Calculated properties

compound & system & functional & remark & change in adsorption energy from the clean surface (positive if weaker) [eV] \\
\hline
NH2NH adsorbed on Rh(111) precovered with 1.9 (EtCp) per nm² & 1.57 nm² cell & r2SCAN+rVV10//rev-vdW-DF2 & the same calculation in rev-vdW-DF2 missed its lab check on clean surfaces; the slab's lower magnetic state isn't used; the clean surface's cell may differ in width & 0.61 \\
CH3OH adsorbed on Mo(110) already carrying 4.5 N(CH3)2 adsorbates per square nanometre & 1.12 nm² cell & RPBE//rev-vdW-DF2 & the same calculation in rev-vdW-DF2 missed its lab check on clean surfaces; it binds differently on the clean surface & 0.49 \\
SiH3 on Si/Ru(10-15) at an Si precoverage of 5.9 atoms/nm² & 1.35 nm² cell & RPBE//rev-vdW-DF2 & the same calculation in rev-vdW-DF2 missed its lab check on clean surfaces; an adsorbed state may be short-lived & 0.13 \\